amorphous In-Ga-Zn oxide (In:Ga:Zn = 5:1:6), O atom (bonded to 2 In and 2 Zn at 1.93 to 2.44 Å), defect-free, quenched sample 3; LAK on r2SCAN geometries (remark: such values missed their lab check; a learned potential made the glass); electric quadrupole coupling constant C_Q of the O-17 nucleus: 2.30 MHz
amorphous InGaZnO_x (In/Ga/Zn molar ratio 1/1/4), O atom (neighbours Zn at 1.89 Å (which has 4 O), Zn at 1.92 Å (4 O), Zn at 1.94 Å (4 O); 2.44 Å from the defect) at interstitial H (charge -1; as H on metal; nearest metals Zn at 1.7 Å, Zn at 1.8 Å, Zn at 2.4 Å, Zn at 2.6 Å and Zn at 2.6 Å); r²SCAN (remark: such values missed their lab check; a learned potential made the glass; usually not the lowest form at this charge); electric quadrupole coupling constant C_Q of the O-17 nucleus: 4.32 MHz; ηQ: 0.33
amorphous InGaZnO_x (In/Ga/Zn molar ratio 1/1/2), O atom (bonded to 2 In and 1 Zn; 2.66 Å from the defect) at interstitial H (charge -1; as H on metal; nearest metals Zn at 1.7 Å, In at 1.9 Å, Zn at 2.3 Å, Zn at 2.9 Å and Ga at 3.1 Å); LAK on r2SCAN geometries (remark: such values missed their lab check; a learned potential made the glass; usually not the lowest form at this charge; includes a lasting rearrangement of the glass); electric quadrupole coupling constant C_Q of the O-17 nucleus: 4.13 MHz
a-InGaZnO₄ (cooling rate 270 K/ps), O atom (bonded to 1 In and 2 Ga at 1.80 to 2.38 Å), quenched, defect-free, sample ID 1; LAK on r2SCAN geometries (remark: such values missed their lab check; a learned potential made the glass); electric quadrupole coupling constant C_Q of the O-17 nucleus: 4.42 MHz
amorphous In-Zn oxide (In:Zn = 1:5), O atom (bonded to 4 Zn; 3.05 Å from the defect) at an O vacancy (charge +2; the missing O was bonded to 4 Zn; nearest metals Zn at 2.1 Å, Zn at 2.5 Å, Zn at 2.6 Å, Zn at 2.7 Å and Zn at 3.7 Å); HSE06 on r2SCAN geometries (remark: such values missed their lab check; a learned potential made the glass; includes a lasting rearrangement of the glass); electric quadrupole coupling constant C_Q of the O-17 nucleus: 2.00 MHz
amorphous ternary oxide containing indium and zinc in a mole ratio of 1 to 2, O atom (bonded to 1 In and 3 Zn at 2.03 to 2.38 Å), quenched, defect-free, sample ID 1; HSE06 on r2SCAN geometries (remark: such values missed their lab check; a learned potential made the glass); electric quadrupole coupling constant C_Q of the O-17 nucleus: 4.82 MHz
amorphous ternary oxide containing gallium and zinc in a mole ratio of 1 to 5, O atom (bonded to 4 Zn; 3.60 Å from the defect) at an O vacancy holding one H (charge +1; as H on metal; the missing O was bonded to 1 Ga and 2 Zn; nearest metals Ga at 1.9 Å, Zn at 2.0 Å, Zn at 2.6 Å, Zn at 2.8 Å and Zn at 2.9 Å); LAK on r2SCAN geometries (remark: such values missed their lab check; a learned potential made the glass; includes a lasting rearrangement of the glass; the sign means little, as η is near 1); electric quadrupole coupling constant C_Q of the O-17 nucleus: 1.86 MHz
amorphous In-Ga-Zn oxide (In:Ga:Zn = 2:1:1), O atom (bonded to 2 Ga and 1 Zn; 2.66 Å from the defect) at interstitial H (charge -1; as H on metal; nearest metals Ga at 1.7 Å, Ga at 1.7 Å, Ga at 2.8 Å, Ga at 3.1 Å and Zn at 3.3 Å); r²SCAN (remark: such values missed their lab check; a learned potential made the glass; usually not the lowest form at this charge; the sign means little, as η is near 1); electric quadrupole coupling constant C_Q of the O-17 nucleus: -4.73 MHz; ηQ: 0.99
amorphous In-Ga-Zn oxide (In:Ga:Zn = 4:2:3), O atom (bonded to 2 In and 2 Zn; 3.24 Å from the defect) at an O vacancy holding one H (charge -1; as H on metal; the missing O was bonded to 2 In and 2 Zn; nearest metals In at 2.1 Å, Zn at 2.2 Å, Zn at 2.3 Å, In at 2.4 Å and In at 2.8 Å); r²SCAN (remark: such values missed their lab check; a learned potential made the glass; it may ionize in a larger cell; metals trap two of the electrons, and in HSE06 such forms are almost never as stable as charge +1); electric quadrupole coupling constant C_Q of the O-17 nucleus: -1.48 MHz; ηQ: 0.07
amorphous InGaZnO_x (In/Ga/Zn molar ratio 3/1/1), O atom (bonded to 3 In and 1 Zn at 2.06 to 2.29 Å), quenched, defect-free, sample ID 2; r2SCAN with semicore states (remark: such values missed their lab check; a learned potential made the glass); electric quadrupole coupling constant C_Q of the O-17 nucleus: 3.07 MHz
amorphous InGaZnO_x (In/Ga/Zn molar ratio 10/1/1), O atom (bonded to 2 In and 1 Ga; 2.78 Å from the defect) at an O vacancy holding one H (charge -1; as H on metal; the missing O was bonded to 3 In; nearest metals In at 2.1 Å, In at 2.1 Å, In at 3.1 Å, In at 3.6 Å and Ga at 3.7 Å); LAK on r2SCAN geometries (remark: such values missed their lab check; a learned potential made the glass; it may ionize in a larger cell; metals trap two of the electrons, and in HSE06 such forms are almost never as stable as charge +1; includes a lasting rearrangement of the glass); electric quadrupole coupling constant C_Q of the O-17 nucleus: 5.23 MHz
amorphous InGaZnO_x (In/Ga/Zn molar ratio 3/1/2), O atom (bonded to 3 In at 2.05 to 2.20 Å), quenched, defect-free, sample ID 3; r2SCAN with semicore states (remark: such values missed their lab check; a learned potential made the glass); electric quadrupole coupling constant C_Q of the O-17 nucleus: 3.07 MHz
amorphous ternary oxide containing indium and gallium in a mole ratio of 1 to 5, O atom (bonded to 4 Ga; 3.89 Å from the defect) at an O vacancy (charge +2; the missing O was bonded to 2 In and 2 Ga; nearest metals Ga at 2.0 Å, In at 2.4 Å, In at 3.0 Å, Ga at 3.1 Å and In at 3.3 Å); HSE06 on r2SCAN geometries (remark: such values missed their lab check; a learned potential made the glass; includes a lasting rearrangement of the glass; the sign means little, as η is near 1); electric quadrupole coupling constant C_Q of the O-17 nucleus: -2.22 MHz
amorphous ternary oxide containing gallium and zinc in a mole ratio of 5 to 1, O atom (bonded to 2 Ga and 1 Zn; 3.78 Å from the defect) at interstitial H (charge +1; as a hydroxyl; nearest metals Ga at 2.5 Å, Ga at 2.5 Å, Zn at 2.6 Å, Zn at 2.9 Å and Ga at 3.1 Å); LAK on r2SCAN geometries (remark: such values missed their lab check; a learned potential made the glass); electric quadrupole coupling constant C_Q of the O-17 nucleus: 5.11 MHz
amorphous ternary oxide containing indium and zinc in a mole ratio of 1 to 1, O atom (bonded to 3 In and 1 Zn at 2.03 to 2.23 Å), quenched, defect-free, sample ID 3; LAK on r2SCAN geometries (remark: such values missed their lab check; a learned potential made the glass); electric quadrupole coupling constant C_Q of the O-17 nucleus: -2.79 MHz
amorphous ternary oxide containing indium and gallium in a mole ratio of 3 to 1, O atom (bonded to 4 In; 2.55 Å from the defect) at interstitial H (charge -1; as a hydroxyl; nearest metals In at 2.6 Å, Ga at 2.6 Å, In at 2.8 Å, In at 2.8 Å and In at 3.1 Å); HSE06 on r2SCAN geometries (remark: such values missed their lab check; a learned potential made the glass; it may ionize in a larger cell; metals trap two of the electrons, and in HSE06 such forms are almost never as stable as charge +1; includes a lasting rearrangement of the glass); electric quadrupole coupling constant C_Q of the O-17 nucleus: 2.63 MHz